HSE06 gives interstitial H near the Si0.5Ge0.5/Si(001) interface, with the Si0.5Ge0.5 pseudomorphic (8.1 Å into Si0.5Ge0.5 from interface 1, bonded to 1 Ge + 1 Si at charge +1 and to 1 Si at charge -1) (remark: one site in one model; shallow levels aren't counted) a thermodynamically stable charge state for E_F at the Si0.5Ge0.5 valence band maximum of 1 e and a q(E_F = E_CBM), Si0.5Ge0.5 of -1 e. TASK predicts that an interstitial H atom close to the interface of HfO2/SiO2 with Si0.5Ge0.5(001) pseudomorphically strained to Si (6.7 Å into the Si0.5Ge0.5 from interface 1, the upper (001) face of Si0.5Ge0.5 against SiO2, bonded to 1 Ge + 1 Si at charge +1, bonded to 1 Si at charge -1) (remark: one site in one model; shallow levels aren't counted; includes a wider rearrangement of the stack; its depth differs with its charge) has a thermodynamically stable charge state for E_F at the Si0.5Ge0.5 valence band maximum of 1 e and a q(E_F = E_CBM), Si0.5Ge0.5 of -1 e.